Computed values

1T-hafnium ditelluride, +0.8% uniaxial strain along [11-20] by HSE06+D3(BJ) → density of states within about 0.2 eV of the Fermi level 0.074 states/eV per atom
yttrium disilicide in P6/mmm by BLYP → density of states within about 0.2 eV of the Fermi level 0.610 states/eV per atom, mean Fermi velocity 6.613 10⁵ m/s
Fe5Co3 in I4/mmm by SCAN+rVV10 → density of states within about 0.2 eV of the Fermi level 0.225 states/eV per atom, spin polarisation near the Fermi level 22.40 %, largest spin moment on one atom 2.867 μB
YPt₃ in Pm3̄m, on the lattice of YSn3 by LDA (VWN) → density of states within about 0.2 eV of the Fermi level 1.117 states/eV per atom
Mn2TiS4 in Cm by r²SCAN → density of states within about 0.2 eV of the Fermi level 0.277 states/eV per atom, spin polarisation near the Fermi level 53.97 %, largest spin moment on one atom 4.331 μB
ScPtAuCu in Pmmm, +2.25% biaxial strain in the (001) plane by MS1 → density of states within about 0.2 eV of the Fermi level 0.440 states/eV per atom, mean Fermi velocity 5.446 10⁵ m/s, energy relative to the unstrained cell 7.888 meV/atom, mean in-plane stress, positive in tension 4.283 GPa
Ti₆IrBi in Pm3̄, at 6 GPa by vdW-DF-cx → density of states within about 0.2 eV of the Fermi level 1.100 states/eV per atom
TiMoReSe₆ in Cm, -3.6% biaxial strain in the (010) plane, other dimensions held by rev-vdW-DF2 → density of states within about 0.2 eV of the Fermi level 0.286 states/eV per atom, energy relative to the unstrained cell 23.35 meV/atom, mean in-plane stress, positive in tension -5.466 GPa
HfAg₈ in I4/mmm by PBEsol+SOC → density of states within about 0.2 eV of the Fermi level 0.560 states/eV per atom
Ba₂InSbP in P2₁/m by HSE03 → density of states within about 0.2 eV of the Fermi level 0.396 states/eV per atom
KRuO₃ in R3̄, +1.5% biaxial strain in the (0001) plane by LDA (remark: doubtful: the average over energy may be far from the value at the Fermi level itself, and can even change the other way) → density of states within about 0.2 eV of the Fermi level 0.498 states/eV per atom
TaB₃ in R3̄m by AM05 → density of states within about 0.2 eV of the Fermi level 0.082 states/eV per atom
1T-PdSe2 in P-3m1 by WC → density of states within about 0.2 eV of the Fermi level 0.411 states/eV per atom, mean Fermi velocity 5.095 10⁵ m/s
La₂PdAs₂ in P6₃/mmc, at 1 GPa by WC → density of states within about 0.2 eV of the Fermi level 0.233 states/eV per atom
Sc2TeSe in P4/mmm by r²SCAN-L → density of states within about 0.2 eV of the Fermi level 0.750 states/eV per atom, mean Fermi velocity 5.172 10⁵ m/s
Zr₃Ti₃Sn₂Ga in P6̄2m by optB88-vdW → density of states within about 0.2 eV of the Fermi level 0.890 states/eV per atom
PtPd₆Au in P4/mmm by TPSS → density of states within about 0.2 eV of the Fermi level 1.887 states/eV per atom
Fe₂Ga₂Te₅ in P3̄m1 by rVV10 (remark: not the ground state) → density of states within about 0.2 eV of the Fermi level 1.079 states/eV per atom, spin polarisation near the Fermi level -65.58 %, largest spin moment on one atom 2.632 μB
V₃B₄ in Immm, -1.5% uniaxial strain along [001] by EV93 → density of states within about 0.2 eV of the Fermi level 0.406 states/eV per atom
V₂Ni in I4/mmm by PBEsol → density of states within about 0.2 eV of the Fermi level 1.776 states/eV per atom, mean Fermi velocity 1.990 10⁵ m/s
NbSn2S5Se in P3m1 by LDA → density of states within about 0.2 eV of the Fermi level 0.281 states/eV per atom
zirconium monotelluride in P6̄m2, +3% uniaxial strain along [1-100] by HSE06 (remark: doubtful: the average over energy may be far from the value at the Fermi level itself, and can even change the other way) → density of states within about 0.2 eV of the Fermi level 0.113 states/eV per atom
V₅W₂ in R3̄m by HSE06 → density of states within about 0.2 eV of the Fermi level 0.861 states/eV per atom
MgCo2AsP in I4mm by AM05 → density of states within about 0.2 eV of the Fermi level 0.628 states/eV per atom